Simulation summary

Compound & Space group & Method & Result \\
\hline
SrAu2Ge2 & I4/mmm & DFT (PBEsol) & ω$_{log}$ 5.2 meV; clean-limit London penetration depth 46 nm; ξ$_{0}$ (clean limit) 486 nm; superconducting gap anisotropy on the Fermi surface 49 %; λ × mean-squared phonon energy 75 meV² \\
Al$_{6}$TiLi & Fm-3m & DFT (PBEsol) & ω$_{log}$ 24.0 meV; λ × mean-squared phonon energy 227 meV² \\
In$_{2}$Cu & Fm-3m & DFT (PBEsol) & ω$_{log}$ 11.7 meV; λ × mean-squared phonon energy 58 meV² \\
Ir2GaGe3 & P-4m2 & DFT (PBEsol) & ω$_{log}$ 6.7 meV; clean-limit London penetration depth 58 nm; ξ$_{0}$ (clean limit) 26 nm; superconducting gap anisotropy on the Fermi surface 21 %; λ × mean-squared phonon energy 209 meV² \\
Hg$_{2}$TaHf$_{2}$Ca & P4/mmm & DFT (PBEsol) & ω$_{log}$ 8.7 meV; clean-limit London penetration depth 61 nm; ξ$_{0}$ (clean limit) 160 nm; superconducting gap anisotropy on the Fermi surface 54 %; λ × mean-squared phonon energy 80 meV² \\
W2B & I4/m & DFT (PBEsol) & ω$_{log}$ 19.5 meV; clean-limit London penetration depth 45 nm; ξ$_{0}$ (clean limit) 79 nm; superconducting gap anisotropy on the Fermi surface 43 %; λ × mean-squared phonon energy 502 meV² \\
ZnCa$_{2}$Si$_{3}$ & Imm2 & DFT (PBEsol) & ω$_{log}$ 17.9 meV; clean-limit London penetration depth 60 nm; ξ$_{0}$ (clean limit) 1345 nm; λ × mean-squared phonon energy 235 meV² \\
PbPtRhSb & P3m1 & DFT (PBEsol) & ω$_{log}$ 9.1 meV; clean-limit London penetration depth 38 nm; ξ$_{0}$ (clean limit) 580 nm; superconducting gap anisotropy on the Fermi surface 73 %; λ × mean-squared phonon energy 82 meV² \\
Ga$_{2}$Ir$_{3}$La & P6/mmm & DFT (PBEsol) & ω$_{log}$ 7.2 meV; clean-limit London penetration depth 57 nm; ξ$_{0}$ (clean limit) 25 nm; superconducting gap anisotropy on the Fermi surface 96 %; λ × mean-squared phonon energy 136 meV²; depairing current density J$_{d}$ of the defect-free crystal 123 MA/cm² \\
BaIn2Ga2 & I4/mmm & DFT (PBEsol) & ω$_{log}$ 10.3 meV; λ × mean-squared phonon energy 41 meV² \\
LaThBeSi3 & Pmm2 & DFT (PBEsol) & ω$_{log}$ 22.1 meV; λ × mean-squared phonon energy 291 meV² \\
MoNb$_{3}$Zr$_{2}$ & R-3m & DFT (PBEsol) & ω$_{log}$ 15.2 meV; clean-limit London penetration depth 56 nm; ξ$_{0}$ (clean limit) 32 nm; superconducting gap anisotropy on the Fermi surface 46 %; λ × mean-squared phonon energy 252 meV² \\